DFT results

compound & symmetry & theory & result \\
\hline
EuGe₃ & P6₃/mmc & r²SCAN & mean on site force constant (Eu) 64 N/m; mean on site force constant (Ge) 76 N/m \\
AuBaSn₃ & I4mm & r²SCAN & mean on site force constant (Ba) 39 N/m; mean on site force constant (Au) 78 N/m; mean on site force constant (Sn) 88 N/m \\